[r2SCAN-D4/SMD//B3LYP-D4] the aqueous oxidation of the Ge-Si bond of Ge(OH)3-SiH3 (a cluster model of SiGe) by H2O2 with HF, 3 further explicit waters, etchant at 1 mol/L, its parts already together, an alternative to the lowest path found, multistep oxidation (remark: this method missed its lab check; rough, as a constrained structure stands in for a saddle; ωB97M-V's barriers for Ge and SiGe are far above those from measured etch rates): Gibbs energy barrier at 25 °C (largest rise from the reactants or any minimum reached first) = 38.4 kJ/mol
[LC-ωPBE-D3(BJ)/SMD//B3LYP-D4] neutral hydrolysis of the Mo–N bond of MoO2(OH)-NHMoO2OH (a model cluster for the oxidized molybdenum nitride surface) in water, hydrolytic cleavage in neat water with 3 additional explicit waters (remark: this method missed its lab check; the metal has fewer neighbors than in many solids, so may react far more easily than its film; the metal may hold too few waters; ωB97M-V's barriers on metals are below measured ones; forms with a further bridge, which can be much lower, were left out): Gibbs energy barrier at 25 °C (largest rise from the reactants or any minimum reached first) = 23.5 kJ/mol, log10 of the Eyring rate per bond in s⁻¹ (25 °C, in pure water) = 8.7
[ωB97M-V/C-PCM//B3LYP-D4] oxidation of the Ge–Si bond in the SiGe cluster model Ge(SiH3)(OH)F-SiH3 by HO2⁻ in water, explicit solvation by 3 extra H2O, etchant conc. 1 M, nonconcerted oxidation, alternate mechanism to the lowest found (remark: this method missed its lab check; rough, as a constrained structure stands in for a saddle; ωB97M-V's barriers for Ge and SiGe are far above those from measured etch rates): Gibbs energy barrier at 25 °C (largest rise from the reactants or any minimum reached first) = 49.8 kJ/mol
[DLPNO-CCSD(T)/CBS//B3LYP-D4 plus ωB97M-V/SMD solvation] reaction of the F⁻ anion with SiHF2–GeH3 (model compound for SiGe) that cleaves the Si–Ge linkage in water, 1 M etchant, 3 more waters treated explicitly, associative channel (remark: this method missed its lab check; ωB97M-V's barriers for Ge and SiGe are far above those from measured etch rates): Gibbs energy barrier at 25 °C (largest rise from the reactants or any minimum reached first) = 44.3 kJ/mol, log10 of the Eyring rate per bond in s⁻¹ (25 °C, 1 mol/L of etchant) = 5.0
[LC-ωPBE-D3(BJ)/SMD//B3LYP-D4] aqueous Si–N cleavage of the Si(NH2)3-NHSi(OH)3 cluster model of SiN_x with water as the reactant and H3PO4 as the promoter, extra explicit waters: 3, etchant: 1 M, mechanism: associative, path: alternative to the lowest found (remark: this method missed its lab check; ωB97M-V's Si-N barriers are far below those from measured etch rates): Gibbs energy barrier at 25 °C (largest rise from the reactants or any minimum reached first) = 99.3 kJ/mol
[LC-ωPBE-D3(BJ)/SMD//B3LYP-D4] the aqueous cleavage of the Si-O bond of Si(OH)-O at a bridgehead of the cage Si(OSiH2O)3SiH (a cluster model of SiO2) by water, 3 further explicit waters, in pure water, an alternative to the lowest path found, associative path (remark: this method missed its lab check; rough, as a constrained structure stands in for a saddle): Gibbs energy barrier at 25 °C (largest rise from the reactants or any minimum reached first) = 93.8 kJ/mol
[PBE0-D3(BJ)/SMD//B3LYP-D4] wet-etch step in which H3PO4(aq) and H3O⁺(aq) together cleave the Si-O bond of Si(OH)3-OB(OH)2 (model cluster for borosilicate glass), associative reaction path, 1 M etchant as a preformed complex, 3 added explicit waters (remark: this method missed its lab check): Gibbs energy barrier at 25 °C (largest rise from the reactants or any minimum reached first) = 61.1 kJ/mol, log10 of the Eyring rate per bond in s⁻¹ (25 °C, 1 mol/L of preassociated etchant) = 2.1
[r2SCAN-D4/SMD//B3LYP-D4] the aqueous cleavage of the Si-O bond of Si(C(CH3)3)(CH3)2-OSiH3 (a cluster model of a silylated oxide or low-k film) by water, 3 further explicit waters, in pure water, direct path with no adduct (remark: this method missed its lab check): Gibbs energy barrier at 25 °C (largest rise from the reactants or any minimum reached first) = 151.2 kJ/mol, log10 of the Eyring rate per bond in s⁻¹ (25 °C, in pure water) = -13.7